Crystal  System  Method  Remark  Result
initially bare Nb(110), after adsorbing 9.8 I per nm²  reaction 1/2 I2(g) → I(surface), 0.92 nm² cell  rev-vdW-DF2//r²SCAN+rVV10  r2SCAN+rVV10 missed its lab check; a rebuilt layer, which a real surface needn't reach  coverage-averaged reaction energy, 0 → this coverage -1.96 eV; average reaction energy from 6.5 per nm² to this coverage -0.56 eV
initially bare Ag(100), after adsorbing 6.0 O per nm²  reaction 1/2 O2(g) → O(surface), 1.33 nm² cell  rev-vdW-DF2//r²SCAN+rVV10  r2SCAN+rVV10 missed its lab check  coverage-averaged reaction energy, 0 → this coverage -0.65 eV; average reaction energy from 3.0 per nm² to this coverage -0.48 eV
F/GaAs(110) with 1.5 F atoms nm⁻² adsorbed on the originally clean surface  reaction 1/2 F2(g) → F(surface), 1.35 nm² surface cell  r²SCAN+rVV10  this method missed its lab check on metals; a rebuilt layer, which a real surface needn't reach  coverage-averaged reaction energy, 0 → this coverage -3.26 eV
initially clean Ta(110) after adsorption of 9.8 O atoms per nm²  reaction H2O(g) → O(surface) + H2(g), 0.92 nm² surface cell  r²SCAN+rVV10  this method missed its lab check  coverage-averaged reaction energy, 0 → this coverage -2.68 eV